As₂Te₂S [R3̄m, No. 166] by PBEsol, with HSE06's band energies → electron momentum relaxation time 92 fs, absolute value of the Seebeck coefficient S at n = 10¹⁸ cm⁻³ (n-type, same model) 230 μV/K, DOS effective mass m*_d of electrons with HSE06 band energies 0.16 m_e, product of the electron mobility and the 3/2 power of the relative DOS effective mass 75 cm²/Vs, mobility of electrons along the unique axis c of a uniaxial crystal 460 cm²/Vs
germanium tetrabromide (GeBr₄) [P2₁/c, No. 14] by PBEsol, with HSE06's band energies (remark: not converged) → electron momentum relaxation time 12 fs, electron mobility along the highest-mobility axis (full matrix elements) 18 cm²/Vs, absolute value of the Seebeck coefficient S at n = 10¹⁸ cm⁻³ (n-type, same model) 450 μV/K, DOS effective mass m*_d of electrons with HSE06 band energies 1.33 m_e, product of the electron mobility and the 3/2 power of the relative DOS effective mass 19 cm²/Vs
HoTlSe₂ [R3̄m, No. 166] by PBEsol, with HSE06's band energies → electron momentum relaxation time 10 fs, electron mobility along the highest-mobility axis (full matrix elements) 22 cm²/Vs, absolute value of the Seebeck coefficient S at n = 10¹⁸ cm⁻³ (n-type, same model) 590 μV/K, DOS effective mass m*_d of electrons with HSE06 band energies 2.72 m_e, basal-plane electron mobility (tetragonal, trigonal or hexagonal crystal) 22 cm²/Vs, product of the electron mobility and the 3/2 power of the relative DOS effective mass 91 cm²/Vs
HoTlTe₂ [R3̄m, No. 166] by PBEsol, with HSE06's band energies → electron momentum relaxation time 13 fs, electron mobility along the highest-mobility axis (full matrix elements) 45 cm²/Vs, absolute value of the Seebeck coefficient S at n = 10¹⁸ cm⁻³ (n-type, same model) 600 μV/K, DOS effective mass m*_d of electrons with HSE06 band energies 2.65 m_e, basal-plane electron mobility (tetragonal, trigonal or hexagonal crystal) 45 cm²/Vs, electron weighted mobility μ_w 160 cm²/Vs